DFT results

CuO [P42/m] was studied in GGA-PBE, where its formation energy equals -0.51 eV atom⁻¹. As measured, CuO (C2/c) has a formation enthalpy of -157 kJ/mol (298 K).

Within r2SCAN meta-GGA, defect chalcopyrite CdIn2Se4 [I-4, No. 82] is found to have a crystallographic density D_x of 5.31 g cm⁻³, a decomposition energy (negative if stable) of -27 meV atom⁻¹ and an atomisation energy per atom of 3.02 eV atom⁻¹. Experiment gives it a density of 5.54 g/cm³ (β).